When a neutral interstitial H atom (H_i) in trigonal CoTcCl6 [P-31m, #162] (simulation box of 24 atoms) is calculated with r2SCAN+rVV10 (remark: doubtful), the net spin magnetisation per cell is 1 μ_B.

When substitutional Hg on the In site (Hg_In) in trigonal Sc4InAlN6 [P3m1, #156] (substitution level 1/4) is calculated with GGA-PBEsol (remark: doubtful), the net spin magnetisation per cell is 0.306 μ_B and the largest local magnetic moment (spin contribution) is 0.034 μ_B.

We ran r2SCAN+rVV10 on substitutional Ag on the Mn site (Ag_Mn) in tetragonal MnGa2Se4 [I-4, #82] (substitution level 1/5) and found that its net spin magnetisation per cell is 19 μ_B and its largest local magnetic moment (spin contribution) is 4.381 μ_B.

We ran r²SCAN on substitutional Cu on the Ni site (Cu_Ni) in inverse spinel NiFe2O4 [Imma, #74] (substitution level 1/4) (remark: doubtful) and found that its net spin magnetisation per cell is 44.99 μ_B and its largest local magnetic moment (spin contribution) is 4.096 μ_B.

We ran DFT-LDA on a neutral interstitial Li atom (Li_i) in trigonal ZrSnPt2S8 [P3m1, #156] (simulation box of 36 atoms) (remark: doubtful) and found that its net spin magnetisation per cell is 0.038 μ_B and its largest local magnetic moment (spin contribution) is 0.005 μ_B.

When the neutral Mn self-interstitial (Mn_i) in monoclinic MgMnCo3O8 [C2, #5] (simulation box of 26 atoms) is calculated with GGA-PBEsol, the net spin magnetisation per cell is 11 μ_B and the largest local magnetic moment (spin contribution) is 3.540 μ_B.

When substitutional N on the O site (N_O) (site 1 of 2) in rhombohedral LiGaMn2O6 [R3, #146] (8.33% N substitution) is calculated with r²SCAN (remark: doubtful), the net spin magnetisation per cell is 11 μ_B and the largest local magnetic moment (spin contribution) is 2.675 μ_B.

When substitutional Na on the Mg site (Na_Mg) (site 1 of 3) in wadsleyite (Mg2SiO4) (substitution level 1/8) is calculated with GGA-PBEsol, the net spin magnetisation per cell is 1 μ_B and the largest local magnetic moment (spin contribution) is 0.203 μ_B.

When substitutional F on the O site (F_O) in orthorhombic FrCuO [Cmcm, #63] (12.5% F substitution) is calculated with GGA-PBEsol (remark: doubtful), the net spin magnetisation per cell is 0.245 μ_B and the largest local magnetic moment (spin contribution) is 0.024 μ_B.

When Ru substituting for Sn in rutile SnO2 [P42/mnm] (1 in 8) is calculated with r2SCAN+D3(BJ)-ATM, the net spin magnetisation per cell is 2 μ_B and the largest local magnetic moment (spin contribution) is 1.309 μ_B.

When substitutional O on the C site (O_C) in tetragonal YCoC [P4_2/mmc, #131] (substitution level 1/8) is calculated with rMS-RPBEl (remark: doubtful), the net spin magnetisation per cell is 7.386 μ_B.

When Pd substituting for Ta in LaTaO4 [Cmc21] (12.5% Pd) is calculated with Hartree-Fock, the net spin magnetisation per cell is 1 μ_B.

When Zn substituting for Al in Cu2AlBS4 [I-4] (1 in 4) is calculated with r²SCAN (remark: doubtful: the moment doesn't fit the electron count, so bands are partly filled on this k-mesh), the net spin magnetisation per cell is 0.784 μ_B and the largest local magnetic moment (spin contribution) is 0.065 μ_B.

When substitutional Cd on the Ge site (Cd_Ge) in α-quartz GeO2 (16.7% Cd substitution) is calculated with MS2, the net spin magnetisation per cell is 2 μ_B and the largest local magnetic moment (spin contribution) is 0.459 μ_B.

We ran r²SCAN on the neutral As vacancy (V_As) in trigonal K3BiAs6Se12 [P-3, #147] (simulation box of 44 atoms) and found that its net spin magnetisation per cell is 1 μ_B and its largest local magnetic moment (spin contribution) is 0.270 μ_B.

We ran r²SCAN on the neutral Fe vacancy (V_Fe) in trigonal Ba3NbFe2O9 [P-3m1, #164] (simulation box of 30 atoms) and found that its net spin magnetisation per cell is 10 μ_B and its largest local magnetic moment (spin contribution) is 3.038 μ_B.

When the neutral Sc vacancy (V_Sc) (site 1 of 4) in orthorhombic ordered Sc0.875Al0.125N [Pmmm, #47] (simulation box of 32 atoms) is calculated with r²SCAN (remark: doubtful: the moment doesn't fit the electron count, so bands are partly filled on this k-mesh), the net spin magnetisation per cell is 1.759 μ_B and the largest local magnetic moment (spin contribution) is 0.335 μ_B.

We ran r2SCAN+D3(BJ) on substitutional Sn on the vanadium site (Sn_V) in tetragonal LiVN2 [I-42d, #122] (substitution level 1/10) and found that its net spin magnetisation per cell is 1 μ_B and its largest local magnetic moment (spin contribution) is 0.074 μ_B.

We ran GGA-PBEsol on W substituting for As in BaMg2As2O8 [R-3] (1 in 8) (remark: doubtful: the cell isn't fully relaxed) and found that its net spin magnetisation per cell is 0.333 μ_B and its largest local magnetic moment (spin contribution) is 0.128 μ_B.

When the neutral Al vacancy (V_Al) (next to 3 Al, 12 Co and 1 Nb) in trigonal NbMoCo8Al2 [P3m1, #156] (simulation box of 36 atoms) is calculated with r²SCAN (remark: doubtful), the net spin magnetisation per cell is 40.43 μ_B.

We ran GGA-PBEsol on the neutral Br vacancy (V_Br) in cubic Fr2PdBr6 [Fm-3m, #225] (simulation box of 36 atoms) and found that its net spin magnetisation per cell is 1 μ_B and its largest local magnetic moment (spin contribution) is 0.379 μ_B.

We ran r²SCAN on substitutional Ce on the Y site (Ce_Y) in rock-salt YN [Fm-3m, #225] (substitution level 1/16) (remark: doubtful) and found that its net spin magnetisation per cell is 0.333 μ_B and its largest local magnetic moment (spin contribution) is 0.278 μ_B.

When the neutral N vacancy (V_N) in a sheet of GaBNP (simulation box of 32 atoms) is calculated with r²SCAN, the net spin magnetisation per cell is 1 μ_B and the largest local magnetic moment (spin contribution) is 0.330 μ_B.

When a neutral Te antisite on the Ga site (Te_Ga) (next to 3 Se and 1 Te) in monoclinic Ga2Se2Te [Cc, #9] (simulation box of 40 atoms) is calculated with DFT-LDA, the net spin magnetisation per cell is 0.981 μ_B and the largest local magnetic moment (spin contribution) is 0.413 μ_B.